DFT results

r2SCAN+rVV10 predicts that layered hexagonal GaN co-doped with 4.17 cat% Sr and 4.17 cat% Ge, held flat (stress-free, one quasi-random Ga44Sr2Ge2N48 cell) has a mean q_B(Ga) of 1.69 e, a mean q_B(Sr) of 1.41 e, a mean q_B(Ge) of 2.09 e and a mean q_B(N) of -1.70 e.